First-principles data

With LDA, we obtain for orthorhombic ordered Cs₀.₇₅Rb₀.₂₅Cl [#65] (remark: doubtful: it includes the strain energy of another functional's geometry) an E_f of -2.15 eV/atom. With PET-OMAD-S (machine-learned potential), we obtain for rhombohedral BeCuSb [#166] an atomic volume of 16.6 Å³ per atom. Calculations on orthorhombic ordered NaIn₀.₅Ga₀.₅H₂ [#38] with r²SCAN+D4 (remark: doubtful) yield a one-third of the trace of the high-frequency dielectric tensor of 6.260 and a n∞ (orientational average) of 2.502. Calculations on tetragonal In₃PTe₂ [#139] with GGA-PBEsol yield a D_calc of 6.699 g cm⁻³, a nearest-neighbor distance averaged over all atoms of 2.807 Å, a lattice parameter a of 4.163 Å, a lattice constant c of 18.04 Å and a ⟨dNN⟩ (P site, 6-fold coordination) of 2.845 Å. Calculations on RbLiSe [P-6m2] with GGA-PBEsol yield a CBM effective mass of 0.27 m₀. Calculations on ZrS2 [P63mc] (+3.6% uniaxial strain along [0001]) with PET-OMat-S+D3(BJ) (machine-learned potential) yield an atomic volume of 22.8 Å³ per atom. With AM05, we obtain for cubic Cr₂MoCo [#225] (remark: doubtful: it includes the strain energy of another functional's geometry) an E_f of 0.18 eV/atom. Calculations on ZnPbAsSb [Cc] with r²SCAN yield an electronic DOS in a window of about ±0.2 eV centered on the Fermi energy of 0.061 states/eV per atom.